Crystal & System & Functional & Remark & Mean Z* of Nd [e] & Mean Z* of Hf [e] & Mean Z* of O [e] \\
\hline
tetragonal (P42/nmc) HfO2 with Nd on 6.25% of the cation sites and compensating vacancies on 1.56% of the O sites & clamped to the polar phase's (111) plane at -2% biaxial strain, in its own lowest orientation, one quasi-random Hf30Nd2O63 cell & r²SCAN+rVV10 & the tetragonal cell is distorted, and is tetragonal only on average & 4.12 & 5.22 & -2.62 \\